PBEsol gives SnSb2Se2Te2 [Imm2] an E$_{f}$ of -0.14 eV atom⁻¹.